DFT results

formula & symmetry & system & theory & remark & result \\
\hline
SrCo$_2$Ga$_2$ & I4/mmm, no. 139 & - & DFT (LDA) & doubtful: it includes the strain energy of another functional's geometry & formation energy -0.24 eV/atom \\
Ru$_4$Ir$_3$RhCo$_6$ & Pm, no. 6 & - & DFT-r2SCAN & doubtful: it includes the strain energy of another functional's geometry & formation energy 0.09 eV/atom \\
Y2ScAlN4 & C2/m & Sr substituting for Y, 1 in 8 & DFT-r2SCAN & - & lattice constant a 10.80 Å; lattice constant b 3.235 Å; lattice constant c 5.835 Å; mean distance from the doped site to its 6 nearest neighbours 2.527 Å; change in volume per atom 2.831 % \\
β-Ga$_2$O$_3$ & - & Rh$_{\mathrm{Ga}}$ (6-fold site), substituted fraction x = 1/12 & DFT-HSE06 & - & substitution energy 2.54 eV \\